Crystal & Space group & Functional & Enthalpy of formation [eV/atom] \\
\hline
NbRh & P2/m & HSE06 hybrid DFT & -0.53 \\